First-principles data

Within RPBE, Ag₃Cu₂NiSn₂ (Amm2, #38) is found to have a DOS within ~0.2 eV of EF of 0.409 states/eV per atom.
GaAl₂P₂As (Cm, #8) ((001) biaxial strain, ε = +3%) was studied in GFN1-xTB (tight binding), where its strain-induced change in total energy equals 17.08 meV per atom and its mean in-plane normal stress in the tension-positive convention equals 3.924 GPa.
Within LAK, FeCo₂Pt (P6̄m2, #187) (in the FeCo₂Ni lattice) is found to have a net magnetic moment μ of 1.61 Bohr magnetons per atom.
Within MACE-MPA-0 (machine-learned potential), ordered MgSn₀.₅Si₀.₅O₃ (R3, #146) is found to have a Voigt–Reuss–Hill shear modulus of 84.71 GPa, an isotropic Young's modulus in the Voigt–Reuss–Hill (VRH) scheme of 214.9 GPa, a C11 of 322.9 GPa, a C12 of 125.0 GPa, a C13 of 66.61 GPa and a C33 of 253.7 GPa.
ordered Cd₀.₅Zn₀.₅Mn₂O₄ (F222, #22) (+3% equibiaxial strain in (001), other strain components zero) was studied in MACE-MPA-0 (machine-learned potential) (remark: doubtful), where its strain-induced change in total energy equals 20.38 meV per atom and its mean in-plane normal stress in the tension-positive convention equals 8.594 GPa.
GaAlNAs (R3m, #160) ([0001] axis strained uniaxially by -0.5%) was studied in GGA-PBE, where its DOS within ~0.2 eV of EF equals 0.149 states/eV per atom, its strain-induced change in total energy equals 0.276 meV per atom and its σ_uniaxial (tensile > 0) equals -0.941 GPa.
Within GGA-PBEsol, InAlNSb (Cm, #8) ((010) biaxial strain, ε = +1%) is found to have a lattice parameter along the a axis of 17.21 Å, a lattice constant b of 3.200 Å, a c of 5.848 Å, a crystallographic density Dx of 5.821 g/cm3, a mean nearest-neighbour (NN) spacing of 2.178 Å and a smallest first-neighbour distance of aluminum of 1.848 Å.
Within r²SCAN, LaLuF₆ (P2/m, #10) is found to have a V/N of 15.8 A^3/atom.
K₂AgLuCl₆ (Fm3̄m, #225) was studied in GGA-PBEsol, where its calculated bandgap equals 3.24 eV.
MnNiBi₂ (P3̄m1, #164) was studied in GGA-PBEsol, where its net magnetic moment μ equals 1.00 Bohr magnetons per atom.
Within PET-OMat-S+D3(BJ) (machine-learned potential), Al₃V₃N₈ (Pm, #6) is found to have an E_f of -0.87 eV per atom.
Within GGA-PBEsol, CdZn3Te4 (P-43m) is found to have a Voigt–Reuss–Hill shear modulus of 20.37 GPa, an isotropic Young's modulus in the Voigt–Reuss–Hill (VRH) scheme of 53.50 GPa, a C11 of 65.03 GPa, a C12 of 39.11 GPa and a C44 of 27.58 GPa.